{"formula": "Hg2TeSe", "sg": "P-4m2", "xc": "PBE+D4", "mean atomic volume [A^3/atom]": 33}